At the TASK on r2SCAN geometries level, InP (F-43m) with S on 3.7% of the P sites (7.3×10²⁰ cm⁻³) (periodic array of neutral dopants, at the undoped r2SCAN+rVV10 lattice, no spin-orbit coupling) (remark: not checked against measurements) shows a scattering potential of the dopant for conduction electrons (product of cell volume and r.m.s. matrix element, wave vector change 0.62 Å⁻¹, 0.83 eV from the band edge) of 140 eV Å³. According to TASK on r2SCAN geometries, P42/mnm SnO$_2$ containing 8.6×10²⁰ Ce atoms/cm³ in place of 3.12% of the Sn atoms (periodically repeated neutral dopants, lattice constants fixed at the undoped r2SCAN values, no SOC) (remark: not checked against measurements) has a scattering potential of the dopant for conduction electrons (product of cell volume and r.m.s. matrix element, wave vector change 0.66 Å⁻¹, 1.28 eV from the band edge) of 43 eV Å³. According to LAK on r2SCAN geometries, InGaZnO$_4$ in the R3m structure with 25% Ce occupancy of the In positions (dopant density 3.1×10²¹ cm⁻³) (crystal with separate Ga and Zn layers, neutral dopants in a periodic supercell, undoped r2SCAN lattice parameters, without SOC) (remark: not checked against measurements; dopant states pin the Fermi level, so the carrier count is an estimate) has a scattering potential of the dopant for conduction electrons (product of cell volume and r.m.s. matrix element, wave vector change 1.12 Å⁻¹, 2.69 eV from the band edge) of 16 eV Å³. According to TASK on r2SCAN geometries, Si3Ge (P-4m2) with As on 2.08% of the Si sites (7.5×10²⁰ cm⁻³) (ordered alloy, periodic array of neutral dopants, site beside 2 Si and 2 Ge, at the undoped r2SCAN lattice, site symmetry mm2, no spin-orbit coupling) (remark: not checked against measurements; another form is close in energy, and other methods may prefer it) has a scattering potential of the dopant for conduction electrons (product of cell volume and r.m.s. matrix element, wave vector change 0.57 Å⁻¹, 0.21 eV from the band edge) of 19 eV Å³. At the LAK on r2SCAN geometries level, hexagonal SiC (4H, P6₃mc) with 1.3×10²¹ Sn atoms/cm³ occupying 2.78% of the Si positions (periodic neutral impurity centers of 3m symmetry, hexagonal site with a first shell of 4 C, pristine r2SCAN lattice vectors, non-SOC calculation) (remark: not checked against measurements; another form is close in energy, and other methods may prefer it) shows a scattering potential of the dopant for conduction electrons (product of cell volume and r.m.s. matrix element, wave vector change 0.79 Å⁻¹, 0.40 eV from the band edge) of 8 eV Å³. According to TASK on r2SCAN geometries, Si (Fd-3m) with Sb on 1.56% of the Si sites (7.7×10²⁰ cm⁻³) (periodic array of neutral dopants, at the undoped r2SCAN lattice, no spin-orbit coupling) (remark: not checked against measurements) has a scattering potential of the dopant for conduction electrons (product of cell volume and r.m.s. matrix element, wave vector change 0.58 Å⁻¹, 0.04 eV from the band edge) of 15 eV Å³. According to r2SCAN meta-GGA, GaN:Se (P6₃mc) with [Se] = 6.1×10²⁰ cm⁻³ (1.39% of N sites) (periodically repeated neutral dopants, lattice constants fixed at the undoped r2SCAN values, no SOC) (remark: not checked against measurements) has a scattering potential of the dopant for conduction electrons (product of cell volume and r.m.s. matrix element, wave vector change 0.40 Å⁻¹, 0.65 eV from the band edge) of 78 eV Å³. At the r2SCAN meta-GGA level, the F-43m GaAs host with tellurium incorporated at 3.7% of the arsenic lattice positions (8.1×10²⁰ cm⁻³) (periodically repeated neutral dopants, lattice constants fixed at the undoped r2SCAN values, no SOC) (remark: not checked against measurements) shows a scattering potential of the dopant for conduction electrons (product of cell volume and r.m.s. matrix element, wave vector change 0.64 Å⁻¹, 0.49 eV from the band edge) of 20 eV Å³. At the LAK on r2SCAN geometries level, SnO$_2$:Ce (P42/mnm, 6.25% of the Sn sublattice, [Ce] = 1.7×10²¹ cm⁻³) (periodically repeated neutral dopants, lattice constants fixed at the undoped r2SCAN values, no SOC) (remark: not checked against measurements) shows a scattering potential of the dopant for conduction electrons (product of cell volume and r.m.s. matrix element, wave vector change 0.82 Å⁻¹, 1.90 eV from the band edge) of 25 eV Å³. At the r2SCAN meta-GGA level, hexagonal SiC (4H, P6₃mc) with 3.0×10²¹ Sb atoms/cm³ occupying 6.25% of the Si positions (periodic supercell, dopant charge state q = 0, k site next to 4 C, undoped r2SCAN cell parameters, site point group 3m, SOC not included) (remark: not checked against measurements; another form is close in energy, and other methods may prefer it) shows a scattering potential of the dopant for conduction electrons (product of cell volume and r.m.s. matrix element, wave vector change 1.18 Å⁻¹, 0.00 eV from the band edge) of 12 eV Å³. At the LAK on r2SCAN geometries level, Bi-doped Si (Fd-3m, 3.9×10²⁰ cm⁻³, 0.781 at.% substitutional Bi) (periodically repeated neutral dopants, lattice constants fixed at the undoped r2SCAN values, no SOC) (remark: not checked against measurements) shows a scattering potential of the dopant for conduction electrons (product of cell volume and r.m.s. matrix element, wave vector change 0.58 Å⁻¹, 0.04 eV from the band edge) of 55 eV Å³. At the TASK on r2SCAN geometries level, InAs (F-43m) with Ga on 6.25% of the In sites (1.1×10²¹ cm⁻³) (periodic array of neutral dopants, at the undoped r2SCAN+rVV10 lattice, no spin-orbit coupling) (remark: not checked against measurements) shows a scattering potential of the dopant for conduction electrons (product of cell volume and r.m.s. matrix element, wave vector change 1.03 Å⁻¹, 1.19 eV from the band edge) of 25 eV Å³.